DFT results

1. amorphous Si3N4 at surface coverages of 4.3 nm⁻² for NH2 and 4.3 nm⁻² for NH, band of the Si-N stretch of NH2 bonded to Si (mixed with the motion of the slab's own bonds; the higher in wavenumber of 2 such; 4 modes per cell) at the reacting site before the step N-H* + SiMe3(NMe2) → N-SiMe3* + HNMe2, slab model with a cell area of 1.2 nm²: r2SCAN+rVV10 (remark: such values missed their lab check in r2SCAN+rVV10; one small patch, and a learned potential made the glass) intensity-weighted centroid of the harmonic frequencies 863 cm-1, ω_harm (D in place of H) 792 cm-1
2. silicon (001) (clean, 2x1 reconstruction), band of the twist of SiH2 bonded to Cl and Ge (one mode per cell) at the reacting site after the step SiH3Cl(g) → SiH2Cl* + H* (at neighbouring atoms of two dimers in one row (bare Si and bare Ge)), slab model with a cell area of 2.4 nm²: DFT (PBEsol) (remark: the product may have lower forms) vibrational frequency in the harmonic approximation 641 cm-1
3. bare Mo(110) surface, band of the C-C stretch of C bonded to three C and Mo (mixed with the bend of CH bonded to two C and three Mo; one mode per cell) at the reacting site after the step Pt(MeCp)Me3 → Pt(MeCp)Me2* + Me*, slab model with a cell area of 1.1 nm²: r2SCAN+rVV10 (remark: such values missed their lab check in r2SCAN+rVV10; other bonds also changed, which the equation doesn't show; the product may have lower forms) vibrational frequency in the harmonic approximation 824 cm-1
4. hydroxylated (-111) surface of monoclinic HfO2 with 2.3 terminal OH/nm² and 2.3 bridging OH/nm², band of the Ti-Cl stretch of Cl bonded to Ti (mixed with the antisymmetric Hf-O stretch of O bonded to three Hf and Ti; antisymmetric Hf-O stretch of OH bonded to two Hf; one mode per cell) at the reacting site after the step O-H* + TiCl4 → O-TiCl3* + HCl, slab model with a cell area of 1.3 nm²: DFT (PBEsol) (remark: such values missed their lab check in r2SCAN+rVV10; the product may have lower forms; less sure, as it couples to atoms that were held) vibrational frequency in the harmonic approximation 428 cm-1